Computed values

When Al on Si's site next to a vacancy of Si in diamond cubic Si (Fd-3m) (charge -2, spin 1/2, about C2h symmetry, nucleus: Si with 3 Si at 2.35 to 2.41 Å and 1 Al at 2.74 Å, with the most spin, mean of 4 alike) is calculated with DFT-HSE06, the net spin on the atom (in its Voronoi cell) is 0.140 electrons, the net s spin on the atom (in its PAW sphere) is 0.018 electrons and the net p spin on the atom (in its PAW sphere) is 0.051 electrons.